DFT results

compound & symmetry & theory & result \\
\hline
Pd6PtCu5 & P2/m & r²SCAN & mean Bader atomic volume of palladium 15.2 Å³; mean Bader atomic volume of platinum 16.8 Å³; mean Bader atomic volume of copper 11.1 Å³ \\
monoclinic FeAgCl$_{5}$ & C2/c & r²SCAN+U+rVV10 & formation energy -0.7 eV/atom \\
cubic Fe$_{2}$Cd$_{2}$O$_{7}$ & Fd$\bar{3}$m & r²SCAN+U shifted to the HSE06 gap & refractive index n (λ → ∞) 3.88; high-frequency dielectric constant 15.1; real refractive index (589 nm) 5.06; photon energy hν at the 1 per micron onset of direct absorption 0.87 eV; theoretical offset of the absorption onset above the band gap 0.00 eV; photon energy hν at the 10 per micron onset of direct absorption 0.94 eV \\
B2 MgAu & Pm-3m & r²SCAN & number of 5d electrons per gold atom in filled states 9.8; occupied Au 5d band center relative to the Fermi level -5.08 eV \\